Relaxed structures from a DFT study of interstitial O at the P core of the 30° Shockley partial in InP (F-43m)

They can include metastable forms and reference structures, such as a clean host or a free molecule. Learned potentials proposed many of the starting structures, and made any amorphous part.

The defect in the dipole's cell (In288OP288, charge +2), relaxed in r2SCAN:
577
Lattice="22.3452 -20.4671 0.9988 21.172 20.4671 -0.9253 0 0 16.707" pbc="T T T"
P 13.001 9.776 -0.409
In 15.429 10.62 -0.278
In 29.911 10.646 -0.329
P 15.461 13.187 -0.255
P 17.901 6.388 -0.231
P 25.147 6.377 -0.186
In 20.316 7.227 -0.19
In 27.546 7.233 -0.247
P 20.285 9.782 -0.207
P 27.516 9.783 -0.247
In 22.697 10.627 -0.198
P 22.693 13.182 -0.16
In 17.886 14.035 -0.173
In 25.097 14.031 -0.188
In 25.214 3.825 -0.127
P 17.953 16.598 -0.079
P 25.109 16.583 -0.101
In 20.379 17.467 -0.053
In 15.858 0.425 0.028
In 22.955 0.417 0.034
P 13.509 -0.501 0.077
In 28.003 -2.998 0.242
In 13.563 -3.054 0.275
P 30.526 -7.242 0.391
P 32.965 -3.759 0.373
In 11.183 -6.566 0.501
In 32.944 -6.354 0.485
P 11.239 -4.054 0.537
P 8.741 -7.281 0.636
In 6.323 -3.017 0.775
In 35.414 -3.023 0.808
P 6.278 -0.464 1.008
In 3.969 0.474 1.042
P 42.929 -0.44 1.111
P 35.715 -0.457 1.181
In 40.544 0.431 1.17
P 4.39 3.001 1.248
In 6.854 3.821 1.302
P 6.918 6.378 1.417
In 35.991 3.938 1.472
P 35.98 6.469 1.544
In 33.552 0.678 1.585
In 9.366 7.175 1.589
P 11.883 2.902 1.695
P 33.57 3.159 1.697
In 31.147 7.291 1.72
P 31.137 9.831 1.745
In 11.791 10.65 1.66
P 9.875 -0.67 1.77
In 14.296 3.811 1.824
P 14.24 6.37 1.751
P 28.762 6.403 1.841
In 16.663 7.219 1.844
P 16.65 9.78 1.819
In 26.306 10.626 1.849
In 28.797 3.855 1.882
P 21.526 6.377 1.906
In 23.933 7.225 1.9
P 23.901 9.778 1.888
In 19.07 10.624 1.879
P 19.086 13.184 1.916
P 26.297 13.177 1.885
In 21.501 14.038 1.938
P 19.189 2.976 1.95
P 26.423 2.968 1.969
In 21.597 3.824 1.971
P 21.552 16.596 2.031
In 23.961 17.465 2.014
P 24.196 -0.443 2.121
P 31.39 -0.435 2.096
In 12.191 0.389 2.063
In 19.354 0.428 2.126
In 26.589 0.419 2.101
In 21.94 -16.613 2.245
P 16.955 -0.429 2.173
P 19.526 -17.479 2.287
P 22.007 -14.057 2.331
In 24.427 -13.209 2.338
In 22.003 -6.39 2.336
P 21.939 -3.836 2.259
In 17.11 -2.981 2.291
In 24.35 -2.995 2.273
In 17.222 -13.173 2.386
P 17.21 -10.627 2.421
P 24.449 -10.649 2.368
In 19.621 -9.784 2.37
In 26.872 -9.811 2.414
P 19.591 -7.232 2.352
P 26.865 -7.247 2.384
In 14.758 -6.401 2.444
P 14.717 -3.846 2.4
P 29.253 -3.834 2.365
In 31.68 -2.997 2.424
In 29.287 -6.406 2.461
In 9.947 -3.136 2.53
P 31.727 -10.709 2.554
In 12.38 -9.815 2.571
P 12.364 -7.272 2.622
P 34.158 -7.234 2.602
In 7.526 -6.45 2.734
In 36.592 -6.421 2.822
P 7.541 -3.906 2.805
P 36.642 -3.847 2.909
In 7.77 0.427 2.896
In 39.089 -3.013 3.008
P 2.909 -0.444 3.148
P 39.287 -0.449 3.228
In 0.538 0.44 3.179
In 36.935 0.482 3.299
P 8.114 2.932 3.388
P 37.102 3.022 3.556
In 10.581 3.71 3.723
P 10.581 6.295 3.713
In 34.785 7.276 3.659
In 32.325 3.951 3.806
P 32.365 6.476 3.8
In 12.998 7.197 3.823
P 13.004 9.774 3.768
In 29.924 10.659 3.842
P 17.886 6.371 3.945
In 27.546 7.247 3.931
P 27.524 9.796 3.928
In 15.427 10.625 3.897
P 15.45 13.195 3.922
P 15.524 2.965 3.952
P 29.992 3.005 3.986
In 17.95 3.814 4.02
In 25.21 3.83 4.047
P 25.15 6.381 3.987
In 20.304 7.219 3.988
P 20.284 9.777 3.969
In 22.697 10.63 3.979
P 22.71 13.189 4.016
In 17.877 14.034 4.003
In 25.118 14.047 3.988
P 22.818 2.968 4.066
P 17.931 16.597 4.097
P 25.176 16.608 4.073
In 20.356 17.458 4.126
P 27.788 -0.455 4.215
P 20.591 -0.44 4.198
In 15.645 0.42 4.21
In 22.979 0.419 4.192
In 30.141 0.47 4.159
P 23.118 -17.473 4.335
In 25.543 -16.611 4.343
In 20.726 -2.991 4.341
P 13.202 -0.44 4.304
In 18.351 -16.602 4.386
P 25.624 -14.056 4.433
In 20.809 -13.198 4.425
P 23.216 -7.241 4.431
In 18.384 -6.394 4.443
P 18.326 -3.841 4.371
P 25.578 -3.846 4.38
In 27.995 -3.008 4.429
P 18.394 -14.048 4.467
In 28.053 -13.221 4.497
P 28.087 -10.657 4.515
P 20.818 -10.642 4.457
In 16.007 -9.795 4.522
In 23.235 -9.798 4.453
P 15.981 -7.247 4.514
In 25.634 -6.406 4.461
In 13.474 -2.984 4.462
P 13.605 -10.656 4.625
In 30.517 -9.824 4.622
P 30.524 -7.244 4.57
P 32.967 -3.771 4.574
In 11.118 -6.37 4.687
In 32.944 -6.367 4.669
P 11.066 -3.787 4.721
P 8.734 -7.261 4.812
In 6.42 -3.009 4.933
In 35.414 -3.01 4.998
P 6.683 -0.449 5.061
In 4.254 0.429 5.165
P 42.833 -0.447 5.3
P 35.687 -0.441 5.366
In 40.457 0.438 5.352
P 4.432 2.983 5.415
In 6.873 3.817 5.471
P 6.928 6.377 5.585
In 35.981 3.933 5.68
P 35.976 6.465 5.744
In 9.364 7.193 5.772
In 11.794 10.652 5.837
In 33.53 0.68 5.888
P 11.838 2.882 5.898
P 33.556 3.163 5.896
P 14.231 6.355 5.936
In 31.14 7.297 5.9
P 31.134 9.835 5.915
In 14.273 3.79 6.015
P 28.756 6.406 6.014
In 16.657 7.212 6.021
P 16.648 9.775 5.992
In 26.307 10.624 6.025
P 19.196 2.974 6.118
P 26.41 2.967 6.142
In 21.604 3.822 6.145
In 28.78 3.861 6.078
P 21.529 6.375 6.079
In 23.936 7.223 6.076
P 23.903 9.776 6.064
In 19.07 10.623 6.053
P 19.09 13.184 6.085
P 26.298 13.176 6.067
In 21.506 14.04 6.109
P 21.565 16.6 6.193
In 23.976 17.475 6.17
P 24.167 -0.451 6.296
P 16.972 -0.438 6.25
P 31.36 -0.447 6.281
In 19.366 0.425 6.255
In 26.548 0.417 6.279
In 21.924 -16.61 6.428
P 21.934 -3.842 6.442
In 17.106 -2.988 6.443
P 19.506 -17.478 6.469
P 21.998 -14.055 6.51
In 24.416 -13.201 6.519
P 24.444 -10.645 6.546
P 19.588 -7.236 6.536
In 22 -6.396 6.517
P 14.714 -3.858 6.519
P 29.244 -3.838 6.549
In 24.343 -3.001 6.453
In 12.096 0.392 6.511
In 17.218 -13.176 6.572
P 17.207 -10.629 6.607
In 19.618 -9.789 6.552
In 26.868 -9.81 6.596
P 26.861 -7.248 6.563
In 14.763 -6.41 6.598
In 29.283 -6.409 6.642
In 31.671 -3.006 6.623
P 31.727 -10.697 6.73
In 12.379 -9.821 6.708
P 12.366 -7.279 6.712
P 34.158 -7.235 6.785
In 7.526 -6.452 6.92
In 9.922 -3.103 6.938
In 36.587 -6.406 7.004
P 7.524 -3.907 7.021
P 36.629 -3.833 7.103
In 39.078 -3.009 7.19
P 2.973 -0.429 7.214
In 0.581 0.437 7.281
In 7.667 0.444 7.266
P 39.253 -0.447 7.424
In 36.886 0.465 7.546
P 8.086 2.964 7.584
P 9.928 -0.626 7.742
P 37.091 3.011 7.753
In 10.56 3.743 7.913
P 10.576 6.321 7.893
In 34.766 7.304 7.851
P 13.007 9.784 7.946
In 32.319 3.961 8.016
P 32.35 6.492 7.976
In 12.998 7.209 8.001
In 29.912 10.644 8.019
P 15.566 2.976 8.122
P 17.901 6.388 8.12
In 27.546 7.234 8.117
P 20.287 9.783 8.145
P 27.516 9.784 8.107
In 15.433 10.629 8.07
P 15.461 13.196 8.09
P 22.819 2.966 8.245
P 29.982 3.004 8.157
In 17.979 3.837 8.189
In 25.215 3.822 8.234
P 25.148 6.375 8.165
In 20.318 7.228 8.163
In 22.7 10.63 8.156
P 22.7 13.185 8.193
In 17.888 14.038 8.175
In 25.106 14.037 8.165
In 30.096 0.463 8.328
P 17.954 16.599 8.262
P 25.129 16.591 8.25
In 20.381 17.467 8.294
P 13.531 -0.486 8.43
P 27.742 -0.455 8.375
P 20.56 -0.434 8.371
In 15.868 0.443 8.354
In 22.96 0.414 8.373
P 23.13 -17.476 8.499
In 25.557 -16.616 8.503
P 18.306 -3.834 8.543
In 20.711 -2.986 8.515
In 18.332 -16.607 8.572
P 18.391 -14.053 8.649
P 25.628 -14.06 8.599
In 20.804 -13.201 8.607
P 20.819 -10.646 8.636
In 23.234 -9.802 8.634
P 23.214 -7.245 8.61
In 18.372 -6.388 8.62
In 25.631 -6.409 8.641
P 25.57 -3.851 8.558
In 13.553 -3.037 8.631
In 27.983 -3.003 8.611
In 28.059 -13.229 8.669
P 28.089 -10.664 8.691
In 15.992 -9.787 8.701
P 15.964 -7.235 8.691
P 30.524 -7.242 8.749
P 13.579 -10.616 8.807
In 30.514 -9.818 8.8
In 11.179 -6.561 8.848
In 32.943 -6.355 8.848
P 32.973 -3.766 8.756
P 11.23 -4.047 8.867
P 8.742 -7.283 8.986
In 6.347 -3.006 9.117
In 35.412 -2.936 9.191
P 6.389 -0.444 9.268
P 42.915 -0.439 9.444
In 4.053 0.469 9.361
In 40.527 0.43 9.495
P 35.579 -0.388 9.575
P 4.409 3.003 9.602
In 6.866 3.829 9.668
P 6.923 6.386 9.774
In 35.922 3.905 9.868
P 35.973 6.448 9.912
P 9.98 -0.624 9.989
P 11.911 2.937 10.031
In 9.361 7.206 9.957
In 11.795 10.663 10.014
P 33.519 3.134 10.056
P 14.255 6.388 10.106
In 31.138 7.311 10.08
P 31.133 9.85 10.098
In 14.325 3.833 10.18
P 28.763 6.395 10.197
In 16.678 7.233 10.198
P 16.658 9.791 10.167
P 23.911 9.785 10.241
In 19.079 10.633 10.231
In 26.316 10.637 10.204
P 26.31 13.191 10.24
P 19.207 2.98 10.294
P 26.427 2.968 10.328
In 21.613 3.828 10.324
In 28.813 3.841 10.279
P 21.537 6.382 10.257
In 23.944 7.23 10.255
P 19.092 13.192 10.265
In 21.508 14.044 10.289
P 31.256 -0.462 10.389
In 12.262 0.43 10.418
P 21.561 16.602 10.378
In 23.974 17.467 10.363
P 16.999 -0.429 10.483
P 24.172 -0.446 10.476
In 19.39 0.432 10.466
In 26.559 0.416 10.464
P 19.518 -17.482 10.638
In 21.931 -16.616 10.597
P 21.931 -3.839 10.612
In 17.119 -2.982 10.637
In 24.34 -2.998 10.629
P 22.003 -14.061 10.685
In 17.207 -13.182 10.748
In 24.422 -13.213 10.694
P 24.444 -10.655 10.724
In 19.616 -9.789 10.726
P 26.854 -7.258 10.741
P 19.587 -7.236 10.706
In 21.998 -6.394 10.69
P 14.726 -3.851 10.739
P 29.226 -3.854 10.724
In 33.492 0.668 10.687
P 17.206 -10.633 10.776
In 26.866 -9.818 10.772
In 14.762 -6.404 10.792
In 29.274 -6.416 10.82
In 9.969 -3.085 10.847
In 31.638 -2.972 10.772
P 31.727 -10.687 10.909
In 12.378 -9.803 10.928
P 12.362 -7.256 10.973
P 34.163 -7.226 10.959
In 7.539 -6.427 11.084
In 36.595 -6.406 11.168
P 7.566 -3.876 11.155
In 7.824 0.439 11.193
P 36.655 -3.841 11.253
In 39.102 -3.011 11.357
P 2.941 -0.441 11.453
In 0.56 0.438 11.499
P 39.347 -0.459 11.569
In 36.966 0.385 11.649
P 8.156 2.937 11.74
P 37.095 2.963 11.907
In 34.777 7.287 12.016
In 10.625 3.75 12.058
P 10.591 6.328 12.063
P 13.01 9.794 12.12
In 32.376 4 12.176
P 32.35 6.523 12.159
In 13.009 7.222 12.173
In 15.436 10.635 12.245
In 29.926 10.679 12.2
P 15.568 2.986 12.299
P 30.042 2.97 12.342
P 17.905 6.389 12.298
P 25.158 6.384 12.343
In 20.321 7.232 12.339
In 27.556 7.249 12.288
P 20.294 9.79 12.322
P 27.53 9.802 12.284
In 22.706 10.639 12.332
P 15.458 13.2 12.265
In 25.124 14.056 12.342
P 22.826 2.972 12.425
In 17.986 3.832 12.366
In 25.222 3.829 12.41
P 22.715 13.198 12.369
In 17.884 14.038 12.355
P 17.943 16.597 12.448
P 25.184 16.616 12.428
In 15.753 0.439 12.526
In 30.123 0.395 12.52
In 20.364 17.461 12.474
P 13.34 -0.454 12.573
P 27.743 -0.457 12.579
P 20.596 -0.434 12.561
In 22.987 0.422 12.561
P 23.123 -17.474 12.68
In 18.318 -16.618 12.735
In 25.548 -16.613 12.692
P 25.564 -3.852 12.735
P 18.33 -3.837 12.723
In 20.73 -2.985 12.696
P 18.391 -14.06 12.82
P 25.628 -14.057 12.785
In 20.802 -13.204 12.778
P 20.815 -10.646 12.812
In 23.23 -9.801 12.808
P 23.209 -7.244 12.787
In 18.386 -6.39 12.797
In 25.627 -6.409 12.817
In 13.503 -3.004 12.813
In 27.977 -3.004 12.784
In 28.058 -13.221 12.857
P 28.092 -10.657 12.871
In 16.01 -9.792 12.875
P 15.984 -7.245 12.864
P 30.532 -7.237 12.924
P 32.985 -3.739 12.908
P 13.607 -10.643 12.979
In 30.52 -9.815 12.983
In 11.12 -6.34 13.036
In 32.947 -6.331 13.017
P 11.075 -3.744 13.058
P 8.738 -7.237 13.17
In 6.429 -2.997 13.286
In 35.452 -2.985 13.351
P 6.681 -0.437 13.371
In 4.243 0.429 13.491
In 33.594 0.661 13.497
P 42.874 -0.446 13.635
In 40.499 0.433 13.691
P 35.836 -0.475 13.785
P 4.435 2.981 13.763
In 6.885 3.799 13.823
P 6.936 6.364 13.938
In 35.96 3.917 14.008
P 35.986 6.457 14.086
In 9.372 7.183 14.142
P 11.955 3.021 14.205
P 33.578 3.109 14.228
In 11.792 10.658 14.192
P 14.269 6.431 14.288
In 31.138 7.312 14.261
P 16.663 9.806 14.345
P 31.133 9.85 14.276
In 28.817 3.841 14.403
In 14.364 3.892 14.358
P 21.534 6.381 14.435
P 28.764 6.396 14.37
In 23.941 7.229 14.428
In 16.694 7.253 14.375
P 23.908 9.783 14.418
In 19.084 10.641 14.408
In 26.313 10.634 14.379
P 19.095 13.198 14.442
P 26.304 13.186 14.423
P 19.201 2.98 14.477
P 26.431 2.97 14.504
In 21.608 3.827 14.501
In 21.51 14.049 14.462
P 21.563 16.607 14.549
In 23.974 17.48 14.522
P 16.982 -0.43 14.62
P 31.494 -0.379 14.6
In 19.376 0.431 14.622
P 24.175 -0.444 14.673
In 26.563 0.419 14.656
In 12.479 0.585 14.711
P 19.513 -17.479 14.809
In 21.926 -16.611 14.773
P 21.934 -3.836 14.8
In 17.119 -2.981 14.797
In 24.344 -2.996 14.81
P 22.002 -14.056 14.86
In 17.219 -13.175 14.919
In 24.419 -13.2 14.869
P 24.448 -10.643 14.898
In 19.62 -9.785 14.906
In 26.872 -9.806 14.949
P 19.588 -7.232 14.891
P 26.867 -7.243 14.915
In 22 -6.391 14.872
P 14.731 -3.863 14.874
P 29.26 -3.826 14.889
In 31.673 -2.92 14.927
P 17.21 -10.627 14.961
In 14.768 -6.415 14.952
In 29.29 -6.395 14.989
P 31.73 -10.703 15.087
In 12.378 -9.807 15.056
P 12.364 -7.262 15.061
P 34.16 -7.229 15.13
In 7.53 -6.427 15.282
In 9.963 -3.1 15.304
In 36.597 -6.428 15.355
P 7.541 -3.878 15.384
P 36.657 -3.864 15.444
In 39.097 -3.01 15.544
P 2.973 -0.425 15.561
In 0.579 0.436 15.635
O 10.574 0.442 15.591
In 7.452 0.426 15.671
P 39.345 -0.457 15.79
In 36.991 0.465 15.846
P 8.067 2.918 15.937
P 37.118 3.01 16.08
P 9.662 -0.665 16.233
In 10.568 3.634 16.244
P 10.573 6.256 16.244
In 34.773 7.31 16.177
In 32.359 3.947 16.291
P 32.365 6.481 16.327
In 12.978 7.196 16.356
P 15.564 2.969 16.479
P 30.016 3.007 16.512
In 17.973 3.833 16.548
In 30.19 0.463 16.628
P 22.817 2.968 16.603
P 20.552 -0.43 16.745
P 27.82 -0.443 16.742
P 23.127 -17.476 16.849
In 18.353 -16.604 16.916
In 25.555 -16.616 16.851
P 25.63 -14.06 16.95
P 18.305 -3.827 16.905
P 25.586 -3.84 16.91
In 20.712 -2.982 16.875
P 18.402 -14.05 16.996
In 20.812 -13.197 16.956
In 28.062 -13.233 17.018
P 28.092 -10.665 17.042
P 20.824 -10.641 16.988
In 23.239 -9.796 16.986
P 23.222 -7.238 16.963
In 18.372 -6.383 16.976
In 25.639 -6.4 16.991
In 15.995 -9.783 17.052
P 15.964 -7.231 17.05
P 13.581 -10.611 17.152
In 30.518 -9.822 17.155
